First-principles data

* thallium magnesium neptunium oxide (Tl₂MgNp₃O₁₂) (#12): r²SCAN calculated band gap 0.62 eV
* sodium magnesium plutonium chloride (NaMgPuCl₆) (#163): HSE calculated least direct gap 3.67 eV
* Sc-Zr compound ScZr₂ (#63): r²SCAN interband ε2 (3 eV) 15, interband ε2 (5 eV) 7.0
* C₆H₁₈B₁₀O₂ (#2): r²SCAN+rVV10 elastic constant (C11) 18.4 GPa, elastic constant (C12) 8.2 GPa, elastic constant (C13) 5.7 GPa, elastic constant (C22) 23.2 GPa, elastic constant (C23) 6.1 GPa, elastic constant (C33) 21.6 GPa